Computed values

At the r2SCAN ΔSCF level, an O atom (of a hydroxyl; neighbours Zn at 2.09 Å (which has 4 O), Ga at 2.11 Å (5 O), In at 2.15 Å (5 O); H at 0.993 Å; 0.99 Å from the defect) at interstitial H (charge +1; as a hydroxyl; nearest metals Zn at 2.5 Å, In at 2.6 Å, Zn at 2.6 Å, Ga at 2.7 Å and Zn at 2.9 Å) in underdense amorphous InGaZnO4 of density 5.53 g/cm³ (remark: a learned potential made the glass; the structure isn't a minimum in HSE06; includes a lasting rearrangement of the glass; without the cell's charged background, about 0.2 eV higher per unit of positive charge) shows an O 1s binding energy relative to the average for oxygen in the defect-free film of 1.45 eV.
According to r2SCAN ΔSCF on r2SCAN+rVV10 geometries, an O atom (in a molecule with no bond to the surface; bonded to C and Si; one of 2 alike) of intact adsorbed (3-aminopropyl)triethoxysilane on a-SiO2 functionalized with OH at 4.1 groups/nm² (adsorbed at a surface density of 0.69 × 10¹⁴ per cm²) (remark: not checked against measurements; one small patch, and a learned potential made the glass; the surface is metastable, as it has a lower form) has a core-level O 1s binding-energy shift (relative to O bonded to C and Si in gaseous APTES) of 0.47 eV, an initial-state part of the O 1s shift (relative to O bonded to C and Si in gaseous APTES) of 1.19 eV and a final-state (screening) part of the O 1s shift (relative to O bonded to C and Si in gaseous APTES) of -0.72 eV.
At the r2SCAN ΔSCF on r2SCAN+rVV10 geometries level, an O atom (bonded to S, and to Mo of the surface; one of 2 alike) of intact adsorbed MeSO3H on clean (110) surface of molybdenum (adsorbed at a surface density of 0.89 × 10¹⁴ per cm²) (remark: not checked against measurements; at best metastable, as a reacted form is lower) shows a core-level O 1s binding-energy shift (relative to O bonded to S in gaseous MeSO3H, after adding the adsorbate-free surface's work function) of -0.61 eV, an initial-state part of the O 1s shift (relative to O bonded to S in gaseous MeSO3H, after adding the adsorbate-free surface's work function) of 2.27 eV and a final-state (screening) part of the O 1s shift (relative to O bonded to S in gaseous MeSO3H, after adding the adsorbate-free surface's work function) of -2.88 eV.